Relaxed structures from a DFT study of interstitial H in amorphous In-Mg-Zn oxide (In:Mg:Zn = 3:1:2)

They can include metastable forms and reference structures, such as a clean host or a free molecule. Learned potentials proposed many of the starting structures, and made any amorphous part.

A periodic cell (HIn36Mg12O90Zn24, charge +1), relaxed in r2SCAN:
163
Lattice="12.7287 0 0 0 12.7287 0 0 0 12.7287" pbc="T T T"
O 11.497 2.632 0.341
O 1.112 10.574 0.329
O 7.132 11.049 0.258
O 3.044 6.359 0.53
O 7.84 3.816 0.745
In 5.255 7.244 0.685
In 1.955 8.411 0.723
O 10.539 9.291 0.715
Zn 8.495 9.54 0.718
O 10.112 6.539 0.769
Zn 12.03 5.79 0.907
In 2.388 12.197 0.918
O 4.137 9.105 0.961
Mg 9.519 12.438 0.98
O 11.516 12.408 0.994
In 8.115 5.952 1.071
O 0.05 7.572 1.106
Zn 11.992 10.472 1.117
O 0.888 4.138 1.165
O 7.295 8.013 1.325
Zn 2.024 2.39 1.571
O 9.093 1.441 1.797
O 4.863 1.736 1.791
In 7.052 1.86 1.826
In 4.911 3.963 1.908
Zn 12.077 3.228 2.125
Mg 2.189 5.377 2.091
Mg 11.044 7.982 2.222
O 8.913 11.021 2.153
Zn 6.992 11.29 2.236
O 1.439 0.697 2.309
O 5.226 5.961 2.346
O 3.009 3.629 2.662
O 11.362 4.966 2.657
O 2.215 8.743 2.779
O 3.411 11.645 2.83
In 12.348 0.015 2.984
In 4.025 9.638 3.012
O 11.856 10.717 3.138
O 6.738 0.236 3.229
Zn 4.763 0.354 3.23
O 7.938 5.985 3.192
O 6.079 9.866 3.228
O 6.427 3.392 3.308
In 7.488 8.105 3.403
O 11.817 1.996 3.54
H 7.411 3.565 3.504
Zn 9.627 5.101 3.545
Mg 9.866 1.788 3.558
O 9.533 8.427 3.588
O 1.581 6.034 3.799
In 9.889 10.566 3.93
O 8.891 3.362 3.968
O 11.966 7.559 4.06
Mg 6.018 5.541 4.181
Zn 12.34 5.594 4.185
Zn 3.429 2.73 4.377
In 1.197 8.12 4.405
O 9.844 0.1 4.641
O 3.736 0.851 4.828
In 2.36 11.82 4.754
O 4.232 4.513 4.998
O 6.127 7.713 4.954
O 0.437 12.683 5.006
O 8.031 10.519 5.059
In 7.75 0.054 5.176
Mg 0.203 1.956 5.243
O 3.822 10.002 5.192
O 1.109 10.017 5.418
In 5.932 10.016 5.411
O 1.861 2.907 5.532
In 2.228 5.046 5.528
O 10.157 5.456 5.478
In 10.406 7.646 5.455
Zn 12.214 11.055 5.844
In 8.539 3.909 5.941
O 10.663 9.843 5.872
O 5.968 12.094 5.863
O 6.857 5.063 5.977
O 0.128 5.222 6.023
O 8.296 1.84 6.352
O 2.002 7.444 6.377
O 11.624 2.416 6.616
In 10.206 0.896 6.709
Zn 5.188 4.184 6.663
In 4.463 0.363 6.808
O 8.697 7.754 6.76
Zn 11.322 4.348 6.903
In 6.624 7.171 6.924
In 2.472 9.584 6.989
In 8.768 9.948 6.984
O 2.668 11.851 6.976
Zn 0.336 6.68 7.274
Mg 2.569 2.735 7.379
O 6.581 9.41 7.388
O 8.773 12.05 7.369
O 4.575 2.417 7.472
O 11.299 7.413 7.468
O 11.746 12.162 7.523
O 5.066 5.949 7.629
O 2.526 4.671 7.667
O 9.271 4.408 7.913
In 3.191 6.654 8.183
In 1.019 12.267 8.286
O 1.374 1.624 8.424
In 9.31 6.512 8.379
O 3.769 8.714 8.377
Zn 7.189 12.47 8.425
O 0.833 10.036 8.514
O 5.262 12.154 8.521
Zn 5.289 10.132 8.616
Mg 12.137 2.229 8.726
In 11.742 9.006 8.704
O 12.03 4.209 8.849
O 10.254 1.421 8.87
O 9.86 9.865 8.861
O 1.2 6.672 9.047
Zn 1.144 4.668 9.092
O 7.318 6.859 9.088
In 10.222 12.045 9.228
Mg 5.487 2.241 9.286
In 8.638 2.879 9.262
O 7.247 1.377 9.448
Mg 5.82 5.621 9.428
O 6.444 3.87 9.893
O 10.285 6.709 10.137
O 8.184 11.676 10.053
O 4.088 6.349 10.168
O 1.941 12.123 10.21
Zn 3.949 12.177 10.181
O 4.072 1.42 10.346
Zn 10.969 4.924 10.358
Zn 8.56 9.93 10.386
O 4.547 10.36 10.383
Mg 2.032 1.557 10.47
Mg 3.888 8.432 10.456
O 11.823 11.678 10.566
O 0.015 1.9 10.689
O 2.03 3.849 10.67
O 12.159 8.731 10.738
O 9.538 3.733 10.924
Zn 0.685 7.161 10.853
In 0.904 10.373 10.874
Zn 7.173 7.432 10.981
Zn 7.665 0.383 11.252
O 2.084 8.535 11.321
In 3.375 5.093 11.626
O 12.428 5.57 11.642
O 5.54 8.304 11.588
O 8.596 8.594 11.592
Zn 6.667 3.949 11.822
In 11.691 0.606 11.872
O 9.546 0.67 11.915
In 0.35 3.55 11.939
In 10.582 7.851 11.887
O 6.691 5.949 12.207
In 5.324 10.322 12.338
In 4.538 1.497 12.405
O 6.701 1.557 12.409
O 4.71 3.757 12.528
O 2.315 1.507 12.582
O 4.16 12.089 12.566
In 9.441 2.678 12.721

A periodic cell (HIn36Mg12O90Zn24, charge +1), relaxed in HSE06:
163
Lattice="12.7287 0 0 0 12.7287 0 0 0 12.7287" pbc="T T T"
O 11.49 2.657 0.334
O 1.106 10.577 0.327
O 7.095 10.996 0.278
O 3.045 6.346 0.527
O 7.848 3.82 0.719
O 10.102 6.538 0.746
In 5.255 7.24 0.706
In 1.956 8.4 0.736
O 10.538 9.278 0.711
Zn 8.486 9.538 0.708
Zn 12.025 5.798 0.897
In 2.384 12.188 0.916
O 4.133 9.09 0.983
O 11.528 12.426 0.983
Mg 9.542 12.476 1.013
In 8.116 5.948 1.073
O 0.06 7.566 1.125
Zn 11.975 10.484 1.117
O 0.899 4.117 1.17
O 7.296 8.002 1.337
Zn 2.042 2.384 1.56
O 9.091 1.468 1.815
O 4.863 1.73 1.787
In 7.048 1.836 1.811
In 4.917 3.955 1.911
Zn 12.062 3.238 2.123
Mg 2.197 5.362 2.095
O 8.922 11.036 2.143
Mg 11.043 7.978 2.22
Zn 6.996 11.27 2.244
O 1.438 0.691 2.284
O 5.224 5.947 2.35
O 3.025 3.62 2.661
O 11.362 4.98 2.657
O 2.231 8.723 2.789
O 3.397 11.638 2.841
In 12.362 0.027 2.974
In 4.021 9.645 3.023
O 11.833 10.753 3.136
O 6.736 0.226 3.223
Zn 4.757 0.353 3.229
O 7.943 5.98 3.178
O 6.072 9.85 3.244
O 6.442 3.364 3.276
In 7.492 8.089 3.402
O 11.819 1.989 3.535
H 7.405 3.567 3.487
Mg 9.867 1.799 3.574
Zn 9.632 5.101 3.57
O 9.529 8.426 3.596
O 1.592 6.026 3.804
In 9.879 10.566 3.919
O 8.899 3.368 3.996
O 11.972 7.578 4.073
Mg 6.008 5.561 4.191
Zn 12.351 5.617 4.175
Zn 3.421 2.725 4.386
In 1.207 8.115 4.406
O 9.83 0.112 4.65
O 3.742 0.843 4.839
In 2.372 11.819 4.767
O 6.15 7.698 4.95
O 4.22 4.508 5.005
O 0.458 12.681 4.984
O 8.033 10.536 5.056
In 7.749 0.067 5.165
Mg 0.202 1.941 5.244
O 3.837 10.009 5.2
O 1.123 10.017 5.41
In 5.941 10.034 5.406
O 1.853 2.901 5.539
In 2.22 5.03 5.527
O 10.152 5.473 5.496
In 10.411 7.654 5.464
O 10.654 9.851 5.85
Zn 12.22 11.055 5.823
In 8.526 3.911 5.95
O 5.981 12.107 5.868
O 6.849 5.059 5.979
O 0.132 5.227 6.015
O 8.301 1.841 6.351
O 1.999 7.458 6.376
O 11.62 2.407 6.606
In 10.202 0.9 6.701
Zn 5.17 4.197 6.669
In 4.472 0.359 6.814
O 8.704 7.761 6.776
Zn 11.335 4.342 6.892
In 6.63 7.18 6.918
In 2.462 9.584 6.987
In 8.775 9.958 6.965
O 2.672 11.85 6.981
Zn 0.341 6.681 7.271
Mg 2.565 2.732 7.382
O 6.58 9.411 7.367
O 8.789 12.048 7.373
O 4.566 2.404 7.477
O 11.31 7.431 7.465
O 11.765 12.172 7.51
O 5.06 5.979 7.617
O 2.529 4.674 7.657
O 9.251 4.411 7.915
In 3.186 6.66 8.178
In 1.026 12.264 8.286
O 1.376 1.616 8.432
In 9.293 6.511 8.383
O 3.744 8.721 8.379
Zn 7.205 12.485 8.435
O 0.818 10.036 8.511
O 5.274 12.146 8.516
Zn 5.273 10.126 8.602
Mg 12.146 2.225 8.726
In 11.742 9.002 8.708
O 12.04 4.2 8.841
O 9.873 9.872 8.835
O 10.266 1.415 8.861
O 1.206 6.665 9.045
Zn 1.156 4.665 9.104
O 7.308 6.862 9.086
In 10.246 12.04 9.194
Mg 5.479 2.247 9.296
In 8.669 2.869 9.251
O 7.255 1.407 9.443
Mg 5.804 5.631 9.408
O 6.394 3.885 9.9
O 10.281 6.709 10.124
O 8.229 11.701 10.054
O 4.072 6.344 10.159
O 1.933 12.102 10.203
Zn 3.947 12.159 10.182
Zn 10.972 4.923 10.348
O 4.078 1.402 10.355
Zn 8.585 9.944 10.36
O 4.562 10.346 10.388
Mg 2.036 1.542 10.48
Mg 3.871 8.43 10.463
O 11.81 11.686 10.566
O 0.021 1.901 10.706
O 2.035 3.861 10.691
O 12.143 8.73 10.738
Zn 0.677 7.165 10.847
O 9.545 3.716 10.909
In 0.888 10.373 10.883
Zn 7.152 7.435 10.992
Zn 7.691 0.409 11.241
O 2.069 8.541 11.338
In 3.396 5.09 11.628
O 12.43 5.554 11.639
O 5.507 8.284 11.607
O 8.588 8.606 11.568
Zn 6.651 3.974 11.818
In 11.674 0.613 11.861
O 9.548 0.698 11.948
In 0.361 3.548 11.948
In 10.556 7.853 11.876
O 6.691 5.961 12.231
In 5.298 10.301 12.348
In 4.539 1.478 12.409
O 6.687 1.522 12.423
O 4.707 3.753 12.543
O 2.334 1.492 12.578
O 4.148 12.071 12.576
In 9.446 2.698 12.725

A periodic cell (HIn36Mg12O90Zn24, charge -1), relaxed in r2SCAN:
163
Lattice="12.7287 0 0 0 12.7287 0 0 0 12.7287" pbc="T T T"
O 11.33 2.651 0.238
O 1.067 10.599 0.28
O 7.144 11.065 0.325
O 3.006 6.335 0.631
O 10.488 9.305 0.697
O 9.96 6.564 0.831
In 1.843 8.468 0.752
Zn 8.445 9.534 0.768
Zn 11.854 5.8 0.897
O 3.932 9.296 0.867
In 2.526 12.108 0.862
Mg 9.438 12.393 0.95
O 7.817 3.759 1.048
In 5.029 7.37 0.977
O 11.465 12.412 1
O 0.912 3.957 1.134
In 7.864 5.902 1.117
O 12.682 7.562 1.075
Zn 11.951 10.478 1.077
O 7.214 8.021 1.36
Zn 2.073 2.288 1.549
O 5.223 1.609 1.636
In 4.978 3.761 1.742
O 9.1 1.369 1.825
Zn 12.025 3.149 2.003
O 5.652 5.68 2.02
Mg 2.134 5.225 2.087
Mg 10.968 7.996 2.214
O 8.924 11.011 2.195
O 1.509 0.567 2.256
Zn 7.033 11.428 2.305
In 7.346 2.268 2.595
O 3.095 3.546 2.606
O 11.353 4.886 2.6
O 2.041 8.987 2.773
O 3.557 11.623 2.78
H 4.565 7.731 2.906
In 12.42 12.671 2.947
In 4.054 9.54 3.037
Zn 4.857 0.397 3.138
O 11.871 10.661 3.106
O 7.938 5.993 3.297
O 6.128 10.005 3.264
O 6.849 0.316 3.442
Zn 9.581 5.014 3.397
In 7.451 8.128 3.432
Mg 10.034 1.696 3.527
O 11.948 1.963 3.485
O 5.889 3.321 3.643
O 9.507 8.442 3.603
O 1.521 5.996 3.75
O 8.909 3.207 3.889
In 9.93 10.556 3.947
O 11.928 7.507 4.031
Mg 6.068 5.287 4.098
Zn 12.263 5.536 4.184
Zn 3.786 2.84 4.392
In 1.158 8.1 4.353
O 9.99 0.077 4.665
In 2.443 11.821 4.674
O 3.865 0.818 4.793
O 6.171 7.911 5.049
O 0.511 12.656 4.959
O 4.208 4.739 5.078
O 8.099 10.568 5.096
Mg 0.349 1.947 5.182
O 3.873 10.101 5.224
In 7.899 0.071 5.28
O 10.189 5.386 5.33
In 10.38 7.588 5.429
O 1.133 9.982 5.409
In 5.992 10.105 5.436
O 2.022 2.892 5.463
In 2.199 5.046 5.513
In 8.567 3.947 5.839
Zn 12.275 11.036 5.846
O 10.724 9.795 5.881
O 6.88 5.083 5.986
O 0.104 5.18 6.03
O 6.192 12.145 6.204
O 1.984 7.414 6.346
O 8.486 1.906 6.376
O 11.795 2.398 6.612
In 10.366 0.899 6.71
Zn 5.196 4.246 6.696
In 4.447 0.344 6.806
O 8.717 7.73 6.753
In 6.622 7.196 6.934
O 2.642 11.862 6.934
Zn 11.34 4.294 6.969
In 2.495 9.584 6.958
In 8.824 9.928 6.986
Zn 0.337 6.662 7.259
O 8.909 12.048 7.343
O 4.572 2.419 7.403
Mg 2.588 2.74 7.359
O 6.643 9.458 7.43
O 11.285 7.36 7.468
O 11.822 12.137 7.514
O 2.49 4.665 7.687
O 5.074 5.985 7.67
O 9.37 4.437 7.835
In 3.176 6.641 8.19
Zn 7.092 12.343 8.218
In 1.07 12.261 8.303
In 9.29 6.518 8.405
O 3.738 8.699 8.38
O 1.433 1.62 8.455
O 0.84 10.008 8.52
Zn 5.283 10.066 8.634
O 5.116 12.07 8.556
In 11.754 8.979 8.672
Mg 12.21 2.196 8.775
O 10.32 1.416 8.867
O 12.023 4.159 8.945
O 9.873 9.829 8.867
O 7.242 1.305 9.133
In 8.594 2.858 9.085
Zn 1.136 4.665 9.124
O 1.164 6.67 9.052
O 7.308 6.936 9.079
Mg 5.501 2.208 9.185
In 10.205 12.032 9.204
Mg 5.857 5.64 9.462
O 6.511 3.846 9.591
O 8.105 11.632 9.919
O 4.07 6.33 10.176
O 10.228 6.64 10.185
O 1.969 12.064 10.223
Zn 3.973 12.091 10.227
O 4.117 1.399 10.294
Zn 8.506 9.913 10.34
Zn 10.835 4.827 10.412
O 4.626 10.221 10.423
Mg 2.108 1.528 10.526
Mg 3.87 8.367 10.548
O 11.802 11.679 10.549
O 0.083 1.831 10.734
O 2 3.884 10.724
O 12.088 8.701 10.728
O 9.389 3.614 10.874
Zn 0.601 7.126 10.868
In 0.859 10.341 10.855
Zn 7.688 0.453 10.976
Zn 7.143 7.398 11.061
O 2.018 8.471 11.338
Zn 6.716 3.83 11.609
O 8.528 8.632 11.6
In 3.373 5.112 11.675
O 12.323 5.545 11.682
O 5.479 8.141 11.782
O 9.496 0.558 11.868
In 11.624 0.609 11.872
In 0.278 3.543 11.913
O 6.951 5.721 11.943
In 10.49 7.827 11.905
O 6.87 1.848 11.959
In 4.738 1.454 12.315
O 4.726 3.712 12.371
In 5.387 10.263 12.366
O 4.269 12.07 12.425
O 2.484 1.415 12.592
In 9.181 2.558 12.697

A periodic cell (HIn36Mg12O90Zn24, charge -1), relaxed in HSE06:
163
Lattice="12.7287 0 0 0 12.7287 0 0 0 12.7287" pbc="T T T"
O 11.338 2.667 0.235
O 1.067 10.598 0.276
O 7.1 11.019 0.338
O 3.007 6.321 0.628
O 10.481 9.297 0.689
O 9.956 6.569 0.815
In 1.836 8.472 0.761
Zn 8.432 9.535 0.753
Zn 11.849 5.812 0.891
O 3.919 9.286 0.881
In 2.524 12.105 0.86
In 5.017 7.364 1.001
Mg 9.48 12.436 0.99
O 11.489 12.427 0.986
O 7.846 3.756 1.06
O 0.917 3.945 1.142
In 7.859 5.897 1.119
O 12.687 7.567 1.089
Zn 11.936 10.486 1.076
O 7.213 8.007 1.365
Zn 2.079 2.283 1.537
O 5.205 1.607 1.627
In 4.973 3.747 1.743
O 9.126 1.399 1.854
Zn 12.015 3.158 2.009
O 5.641 5.664 2.014
Mg 2.139 5.217 2.091
O 1.505 0.563 2.229
Mg 10.956 7.993 2.206
O 8.933 11.03 2.18
Zn 7.038 11.42 2.304
In 7.366 2.277 2.601
O 3.099 3.538 2.603
O 11.351 4.896 2.602
O 2.065 8.946 2.784
O 3.544 11.622 2.788
H 4.599 7.74 2.918
In 12.434 12.682 2.939
In 4.057 9.548 3.041
Zn 4.86 0.404 3.143
O 11.849 10.696 3.103
O 7.934 5.99 3.282
O 6.125 10.006 3.274
O 6.859 0.326 3.433
Zn 9.582 5.014 3.417
In 7.445 8.113 3.426
O 11.951 1.955 3.486
Mg 10.039 1.706 3.565
O 5.902 3.311 3.622
O 9.496 8.442 3.605
O 1.526 5.984 3.757
O 8.91 3.214 3.912
In 9.916 10.556 3.934
O 11.93 7.521 4.042
Mg 6.08 5.257 4.083
Zn 12.269 5.553 4.18
Zn 3.758 2.829 4.394
In 1.163 8.09 4.356
O 9.98 0.083 4.681
In 2.462 11.818 4.688
O 3.869 0.811 4.806
O 0.537 12.649 4.939
O 4.195 4.712 5.077
O 6.199 7.931 5.058
O 8.101 10.585 5.093
Mg 0.345 1.928 5.189
O 3.883 10.105 5.228
In 7.895 0.076 5.274
O 10.176 5.398 5.346
In 10.38 7.598 5.432
O 1.14 9.974 5.406
In 6 10.111 5.434
O 2.005 2.885 5.474
In 2.191 5.03 5.513
Zn 12.276 11.034 5.826
In 8.561 3.948 5.852
O 10.711 9.803 5.856
O 6.878 5.078 5.979
O 0.105 5.184 6.026
O 6.194 12.151 6.197
O 1.984 7.418 6.341
O 8.486 1.905 6.362
O 11.781 2.389 6.599
In 10.354 0.903 6.712
Zn 5.186 4.253 6.693
In 4.457 0.339 6.815
O 8.727 7.734 6.766
In 6.63 7.202 6.927
O 2.65 11.858 6.941
Zn 11.35 4.287 6.965
In 2.486 9.582 6.951
In 8.829 9.935 6.968
Zn 0.342 6.664 7.256
O 8.914 12.046 7.342
O 4.563 2.404 7.412
Mg 2.584 2.735 7.364
O 6.652 9.464 7.424
O 11.296 7.38 7.462
O 11.835 12.148 7.502
O 2.494 4.668 7.678
O 5.07 6.008 7.651
O 9.354 4.439 7.842
In 3.174 6.645 8.184
Zn 7.111 12.354 8.232
In 1.074 12.257 8.295
In 9.278 6.516 8.405
O 3.717 8.702 8.37
O 1.426 1.612 8.457
O 0.82 10.007 8.52
Zn 5.266 10.058 8.62
O 5.132 12.063 8.555
In 11.752 8.97 8.683
Mg 12.209 2.192 8.779
O 9.886 9.839 8.84
O 10.321 1.413 8.863
O 12.03 4.152 8.935
O 7.252 1.325 9.132
In 8.598 2.867 9.096
Zn 1.145 4.664 9.131
O 1.172 6.666 9.05
O 7.302 6.929 9.07
Mg 5.498 2.203 9.197
In 10.227 12.029 9.177
Mg 5.849 5.641 9.432
O 6.493 3.852 9.585
O 8.159 11.657 9.931
O 4.068 6.325 10.165
O 10.234 6.649 10.167
O 1.959 12.045 10.208
Zn 3.972 12.075 10.228
O 4.113 1.385 10.295
Zn 8.535 9.921 10.314
Zn 10.841 4.832 10.403
O 4.633 10.199 10.425
Mg 2.104 1.505 10.529
Mg 3.858 8.357 10.559
O 11.787 11.688 10.553
O 0.085 1.838 10.747
O 2.001 3.909 10.741
O 12.074 8.703 10.732
O 9.399 3.605 10.871
Zn 0.593 7.13 10.862
In 0.847 10.342 10.857
Zn 7.714 0.478 10.981
Zn 7.123 7.388 11.074
O 2.005 8.477 11.348
Zn 6.697 3.827 11.601
O 8.517 8.636 11.573
In 3.39 5.117 11.675
O 12.324 5.53 11.681
O 5.453 8.115 11.805
O 9.496 0.596 11.912
In 11.612 0.619 11.862
O 6.838 1.849 11.947
In 0.295 3.544 11.925
In 10.462 7.828 11.897
O 6.982 5.707 11.951
In 4.728 1.445 12.313
O 4.716 3.713 12.38
In 5.355 10.242 12.372
O 4.252 12.057 12.424
O 2.49 1.404 12.582
In 9.207 2.587 12.713

A periodic cell (HIn36Mg12O90Zn24, charge +1), relaxed in r2SCAN:
163
Lattice="12.7287 0 0 0 12.7287 0 0 0 12.7287" pbc="T T T"
O 11.352 2.653 0.248
O 7.146 11.051 0.288
O 1.158 10.609 0.351
O 2.994 6.328 0.511
In 5.25 7.195 0.638
In 1.965 8.388 0.724
O 10.565 9.326 0.685
Zn 8.502 9.564 0.723
O 10.098 6.592 0.775
Zn 11.98 5.805 0.903
O 4.146 9.073 0.919
In 2.499 12.213 0.911
O 7.822 3.848 0.972
O 0.838 4.103 1.047
Mg 9.515 12.438 0.998
O 11.568 12.462 1.025
In 8.104 5.97 1.059
O 0.066 7.557 1.145
Zn 12.014 10.501 1.099
Zn 1.994 2.485 1.288
O 7.288 8.02 1.301
O 5.091 1.707 1.748
O 9.076 1.414 1.835
In 4.882 3.907 1.886
Zn 11.997 3.173 2.018
Mg 2.113 5.34 2.05
Mg 11.053 8.008 2.204
O 8.935 11.024 2.178
Zn 7.034 11.436 2.242
O 5.243 5.949 2.275
O 1.639 0.867 2.429
In 7.309 2.34 2.567
O 2.944 3.571 2.632
O 11.335 4.903 2.607
O 2.284 8.654 2.791
O 3.453 11.604 2.772
In 12.512 0.004 2.955
In 4.083 9.595 2.97
O 11.92 10.726 3.119
Zn 4.85 0.369 3.172
O 7.979 6.035 3.19
O 6.113 9.953 3.208
O 6.823 0.328 3.367
Zn 9.578 5 3.449
In 7.518 8.181 3.37
O 11.902 1.969 3.504
Mg 9.989 1.671 3.556
O 6.013 3.578 3.599
O 9.565 8.462 3.563
O 1.498 5.935 3.779
Zn 2.708 2.057 3.874
O 8.902 3.208 3.901
In 9.948 10.582 3.938
Mg 6.175 5.551 4.086
O 11.958 7.514 4.051
Zn 12.228 5.532 4.198
In 1.2 8.043 4.381
H 4.403 4.059 4.473
O 9.922 0.051 4.69
O 3.734 0.677 4.785
In 2.411 11.662 4.758
O 6.164 7.759 4.919
O 0.506 12.64 4.993
O 4.214 4.786 5.096
O 8.061 10.489 5.053
In 7.81 0.008 5.243
O 3.84 9.959 5.168
Mg 0.138 1.887 5.285
O 1.85 2.791 5.441
O 10.14 5.399 5.37
In 10.381 7.611 5.417
O 1.111 9.951 5.404
In 5.95 10.016 5.402
In 2.119 4.913 5.473
Zn 12.239 11.037 5.849
In 8.518 3.888 5.853
O 10.695 9.81 5.881
O 0.059 5.143 6.041
O 6.876 5.086 5.989
O 6.04 12.062 6
O 8.339 1.846 6.341
O 1.966 7.395 6.363
O 11.623 2.391 6.658
Zn 5.247 4.175 6.702
O 8.688 7.736 6.719
In 4.449 0.325 6.799
In 10.21 0.875 6.759
In 6.598 7.171 6.899
Zn 11.262 4.308 6.971
In 2.449 9.522 7.002
In 8.78 9.915 6.975
O 2.672 11.782 6.98
Mg 2.584 2.671 7.313
Zn 0.309 6.642 7.25
O 8.787 12.021 7.343
O 4.578 2.402 7.415
O 6.573 9.393 7.386
O 11.273 7.373 7.455
O 11.768 12.144 7.532
O 2.48 4.602 7.599
O 5.054 5.934 7.627
O 9.306 4.404 7.851
In 3.166 6.593 8.148
In 9.283 6.508 8.345
In 1.045 12.239 8.294
Zn 7.126 12.399 8.327
O 1.391 1.602 8.403
O 3.756 8.657 8.367
O 0.828 10.004 8.501
O 5.194 12.115 8.541
Zn 5.259 10.098 8.613
Mg 12.14 2.179 8.749
In 11.73 9 8.658
O 10.245 1.396 8.906
O 11.99 4.156 8.938
O 9.848 9.846 8.86
Zn 1.123 4.611 9.049
O 1.185 6.612 9.022
O 7.3 6.865 9.051
O 7.235 1.35 9.246
Mg 5.485 2.224 9.247
In 8.572 2.9 9.203
In 10.211 12.018 9.247
Mg 5.806 5.63 9.432
O 6.457 3.867 9.774
O 8.134 11.659 9.989
O 10.179 6.693 10.145
O 4.043 6.306 10.152
O 1.952 12.093 10.213
Zn 3.965 12.152 10.224
O 4.109 1.413 10.364
Zn 10.829 4.91 10.375
Mg 3.87 8.39 10.449
Zn 8.517 9.931 10.378
O 4.54 10.304 10.392
Mg 2.068 1.546 10.495
O 11.811 11.657 10.589
O 0.039 1.847 10.689
O 1.964 3.819 10.671
O 12.141 8.713 10.698
Zn 0.668 7.152 10.813
O 9.403 3.701 10.935
In 0.89 10.366 10.888
Zn 7.219 7.391 10.961
Zn 7.681 0.443 11.092
O 2.056 8.519 11.318
In 3.32 5.055 11.614
O 12.328 5.63 11.628
O 5.554 8.238 11.556
O 8.584 8.611 11.595
In 0.172 3.6 11.813
Zn 6.653 3.881 11.779
O 9.524 0.575 11.912
In 11.646 0.617 11.867
In 10.57 7.865 11.864
O 6.862 1.834 12.088
O 6.746 5.874 12.139
In 5.378 10.271 12.321
In 4.749 1.467 12.399
O 4.669 3.741 12.507
O 4.276 12.08 12.532
O 2.397 1.374 12.553
In 9.206 2.576 12.714

A periodic cell (HIn36Mg12O90Zn24, charge +1), relaxed in HSE06:
163
Lattice="12.7287 0 0 0 12.7287 0 0 0 12.7287" pbc="T T T"
In 9.239 2.606 0.002
O 11.363 2.669 0.248
O 1.154 10.618 0.349
O 7.107 11.009 0.3
O 2.984 6.317 0.507
In 5.253 7.191 0.657
In 1.966 8.372 0.734
O 10.562 9.318 0.681
Zn 8.492 9.568 0.71
O 10.092 6.591 0.752
Zn 11.978 5.812 0.893
O 4.142 9.057 0.936
In 2.498 12.208 0.916
O 7.851 3.845 0.976
Mg 9.547 12.482 1.039
O 11.585 12.479 1.018
O 0.848 4.086 1.058
In 8.109 5.966 1.055
Zn 12.002 10.511 1.103
O 0.069 7.557 1.152
Zn 2.014 2.476 1.29
O 7.29 8.006 1.305
O 5.067 1.704 1.742
O 9.1 1.449 1.861
In 4.875 3.89 1.885
Zn 11.993 3.182 2.029
Mg 2.121 5.328 2.055
Mg 11.048 8.006 2.2
O 8.942 11.043 2.164
Zn 7.036 11.425 2.246
O 5.237 5.927 2.266
O 1.634 0.86 2.422
In 7.33 2.351 2.573
O 2.95 3.564 2.641
O 11.336 4.916 2.609
O 2.293 8.64 2.795
O 3.441 11.604 2.777
In 12.514 0.016 2.953
In 4.074 9.607 2.973
O 11.893 10.761 3.119
Zn 4.858 0.383 3.189
O 7.984 6.032 3.173
O 6.105 9.94 3.211
O 6.836 0.342 3.357
In 7.519 8.168 3.364
O 11.901 1.964 3.51
Zn 9.584 5.002 3.472
Mg 9.989 1.684 3.593
O 6.018 3.57 3.578
O 9.558 8.462 3.567
O 1.508 5.931 3.786
Zn 2.681 2.043 3.882
O 8.9 3.217 3.927
In 9.932 10.584 3.927
Mg 6.196 5.528 4.064
O 11.964 7.534 4.063
Zn 12.239 5.557 4.191
In 1.212 8.041 4.381
H 4.394 4.048 4.458
O 9.907 0.058 4.706
O 3.726 0.674 4.793
In 2.423 11.659 4.767
O 6.189 7.762 4.916
O 8.059 10.504 5.047
O 0.523 12.635 4.978
O 4.196 4.756 5.092
In 7.802 0.013 5.242
O 3.846 9.962 5.165
Mg 0.129 1.865 5.297
O 10.132 5.414 5.387
In 10.386 7.623 5.422
O 1.122 9.952 5.395
In 5.953 10.018 5.39
O 1.83 2.781 5.45
In 2.107 4.889 5.468
Zn 12.239 11.036 5.83
In 8.513 3.892 5.869
O 10.681 9.82 5.857
O 0.062 5.148 6.034
O 6.872 5.079 5.981
O 6.021 12.066 5.953
O 8.336 1.849 6.334
O 1.962 7.413 6.364
O 11.607 2.383 6.65
Zn 5.23 4.18 6.695
O 8.698 7.741 6.732
In 4.459 0.317 6.8
In 10.193 0.882 6.761
In 6.607 7.172 6.883
Zn 11.272 4.304 6.966
In 2.432 9.522 7
In 8.782 9.923 6.953
O 2.676 11.779 6.987
Zn 0.316 6.642 7.247
Mg 2.579 2.664 7.315
O 8.781 12.019 7.339
O 4.569 2.385 7.421
O 6.575 9.39 7.365
O 11.284 7.39 7.45
O 11.78 12.157 7.525
O 2.483 4.603 7.586
O 5.052 5.954 7.609
O 9.29 4.41 7.86
In 3.164 6.597 8.137
In 9.272 6.51 8.349
In 1.05 12.235 8.288
O 1.385 1.593 8.407
O 3.73 8.662 8.366
Zn 7.151 12.409 8.364
O 0.808 10.004 8.492
O 5.217 12.104 8.526
Zn 5.245 10.086 8.593
In 11.729 8.991 8.668
Mg 12.138 2.175 8.753
O 9.863 9.859 8.83
O 10.245 1.392 8.903
O 12.001 4.15 8.926
O 1.195 6.604 9.02
O 7.296 6.863 9.047
Zn 1.137 4.606 9.059
In 8.575 2.911 9.212
In 10.241 12.017 9.219
O 7.243 1.374 9.254
Mg 5.481 2.22 9.258
Mg 5.799 5.631 9.408
O 6.44 3.875 9.768
O 8.195 11.686 10.005
O 4.036 6.297 10.137
O 10.195 6.702 10.127
O 1.944 12.071 10.199
Zn 3.964 12.133 10.222
O 4.108 1.394 10.367
Zn 10.841 4.913 10.365
Zn 8.554 9.94 10.352
O 4.559 10.289 10.392
Mg 2.068 1.527 10.5
Mg 3.857 8.386 10.452
O 11.799 11.665 10.598
O 0.04 1.851 10.703
O 1.973 3.829 10.687
O 12.13 8.716 10.702
Zn 0.662 7.155 10.806
O 9.415 3.695 10.931
In 0.879 10.368 10.9
Zn 7.197 7.386 10.971
Zn 7.711 0.472 11.102
O 2.045 8.526 11.332
In 3.337 5.059 11.613
O 12.337 5.606 11.624
O 5.525 8.215 11.575
O 8.576 8.616 11.57
In 0.197 3.594 11.831
Zn 6.636 3.874 11.777
In 11.636 0.624 11.864
In 10.548 7.87 11.857
O 9.527 0.614 11.957
O 6.828 1.836 12.083
O 6.753 5.867 12.157
In 5.35 10.251 12.33
In 4.74 1.451 12.4
O 4.656 3.739 12.513
O 4.262 12.064 12.533
O 2.402 1.359 12.554
